orthorhombic TiSi2 (space group Cmcm, orthorhombic), suspended 0.55 nm diameter [001]-oriented nanowire, 6 atoms per repeat, as Ti2Si4, 300 K, current along the wire
functional: RPBE on rescaled r2SCAN geometries
remark: not checked against measurements
conductance in the ballistic limit (Fermi energy shifted by -0.2 eV): 2.57 G₀
conductance in the ballistic limit (Fermi energy shifted by -0.1 eV): 2.83 G₀
conductance in the ballistic limit (Fermi energy shifted by +0.1 eV): 1.92 G₀
conductance in the ballistic limit (Fermi energy shifted by +0.2 eV): 1.52 G₀

cubic CoSi (space group P213, cubic), suspended 0.65 nm diameter [100]-oriented nanowire, 14 atoms per repeat, as Co7Si7, 300 K, current along the wire
functional: RPBE on rescaled r2SCAN geometries
remark: not checked against measurements; partly reconstructed from the ideal cut
conductance in the ballistic limit (Fermi energy shifted by -0.2 eV): 2.36 G₀
conductance in the ballistic limit (Fermi energy shifted by -0.1 eV): 3.13 G₀
conductance in the ballistic limit (Fermi energy shifted by +0.1 eV): 2.54 G₀
conductance in the ballistic limit (Fermi energy shifted by +0.2 eV): 1.48 G₀

cubic Pt (space group Fm-3m, cubic), suspended 1.95 nm diameter [110]-oriented nanowire, 55 atoms per repeat, 300 K, current along the wire
functional: r2SCAN on rescaled PBEsol geometries
remark: not checked against measurements; the k-mesh may miscount a channel
conductance in the ballistic limit (Fermi energy shifted by -0.2 eV): 51.7 G₀
conductance in the ballistic limit (Fermi energy shifted by -0.1 eV): 51.5 G₀
conductance in the ballistic limit (Fermi energy shifted by +0.1 eV): 45.6 G₀
conductance in the ballistic limit (Fermi energy shifted by +0.2 eV): 41.6 G₀

cubic Al (space group Fm-3m, cubic), suspended 0.45 nm diameter [111]-oriented nanowire, 7 atoms per repeat, 300 K, current along the wire
functional: PBEsol on rescaled r2SCAN geometries
remark: not checked against measurements
conductance in the ballistic limit (Fermi energy shifted by -0.2 eV): 2.00 G₀
conductance in the ballistic limit (Fermi energy shifted by -0.1 eV): 2.00 G₀
conductance in the ballistic limit (Fermi energy shifted by +0.1 eV): 2.11 G₀
conductance in the ballistic limit (Fermi energy shifted by +0.2 eV): 2.74 G₀

tetragonal Mo2N (space group I41/amd, tetragonal), suspended 0.59 nm diameter [001]-oriented nanowire, 18 atoms per repeat, as Mo12N6, 300 K, current along the wire
functional: DFT (r2SCAN)
remark: not checked against measurements; gapped, so only thermal carriers conduct and the value is very unsure
ballistic conductance G_b: 0.0381 G₀
specific ballistic conductance G_b/A: 0.0109 ×10¹⁵ S/m²
ballistic conductance per area normalized to the bulk value: 0.0127
relative conductivity σ/σ_bulk (constant-τ approximation, same τ for both): 0.0051

orthorhombic TiSi (space group Pnma, orthorhombic), suspended 0.59 nm diameter [100]-oriented nanowire, 12 atoms per repeat, as Ti6Si6, 300 K, current along the wire
functional: PBEsol on rescaled r2SCAN geometries
remark: not checked against measurements; partly reconstructed from the ideal cut
conductance in the ballistic limit (Fermi energy shifted by -0.2 eV): 0.713 G₀
conductance in the ballistic limit (Fermi energy shifted by -0.1 eV): 0.861 G₀
conductance in the ballistic limit (Fermi energy shifted by +0.1 eV): 0.481 G₀
conductance in the ballistic limit (Fermi energy shifted by +0.2 eV): 0.556 G₀

cubic Ir (space group Fm-3m, cubic), suspended 0.81 nm diameter [111]-oriented nanowire, 24 atoms per repeat, 300 K, current along the wire
functional: PBEsol on rescaled r2SCAN geometries
remark: not checked against measurements; functionals differ widely on its moments; the k-mesh may miscount a channel
conductance in the ballistic limit (Fermi energy shifted by -0.2 eV): 5.26 G₀
conductance in the ballistic limit (Fermi energy shifted by -0.1 eV): 4.61 G₀
conductance in the ballistic limit (Fermi energy shifted by +0.1 eV): 3.68 G₀
conductance in the ballistic limit (Fermi energy shifted by +0.2 eV): 3.46 G₀

orthorhombic NiSi (space group Pnma, orthorhombic), suspended 1.5 nm diameter [100]-oriented nanowire, 76 atoms per repeat, as Ni38Si38, 300 K, current along the wire
functional: RPBE on rescaled r2SCAN geometries
remark: not checked against measurements; the k-mesh may miscount a channel
ballistic conductance G_b: 7.58 G₀
specific ballistic conductance G_b/A: 0.322 ×10¹⁵ S/m²
ballistic conductance per area normalized to the bulk value: 0.505
relative conductivity σ/σ_bulk (constant-τ approximation, same τ for both): 0.344